Within r²SCAN, O_i at the Σ3 (112)[1-10] STGB in CsCl-type IrAl (1 solute atom per 0.88 nm²) (remark: not checked against measurements) is found to have a segregation energy from an interstitial site in bulk IrAl (negative if bound) (most stable site) of -2.06 eV.